Computed values

a-SiO2 with a surface OH coverage of 4.1 per nm², MoO2Cl2 adsorbed on a full inhibitor layer of 1,3-diisopropylimidazol-2-ylidene (bound by IiPr + H* → C9H17N2*; 0.7 per nm²), 1.45 nm² cell by optB88-vdW//r2SCAN+rVV10 (remark: not checked against measurements; one patch of a glass that a learned potential made; the slab has a lower form) → E_ads of the molecule (negative = bound) -1.51 eV